Computed values

formula, functional, Vth [V], 2D carrier density in the channel [10¹²/cm²]
1.2 nm HfO2 film on 0.5 nm SiO2 with a top electrode of TiN and 3 C in the oxygen atomic layer, drift-diffusion with the PBEsol barrier (HSE06 oxide band edges), 0.394, 6.27